According to r2SCAN, AgAsTeO6 in P-31c has a shear modulus of elasticity of 32.9 GPa, a tensile modulus of 88.1 GPa, a Poisson's coefficient ν of 0.34, a calculated density of 5.82 g/cm³, a bulk modulus of elasticity of 69.6 GPa and a Ranganathan–Ostoja-Starzewski anisotropy index of 4.9.